Calculated properties

With DFT (r2SCAN), we obtain for Sc3As2Se in Immm a charge-current spin polarization Pj (majority spin positive) of 0.00 %, a smallest principal plasma frequency of 3.69 eV, a highest Drude plasma frequency along any direction of 4.28 eV, a resistivity × mean free path (ρλ) of 20.4 10⁻¹⁶ Ω m², a product of bulk resistivity and mean free path along the most favourable axis of 18.6 10⁻¹⁶ Ω m² and a ρ × λ (worst-case axis) of 23.7 10⁻¹⁶ Ω m².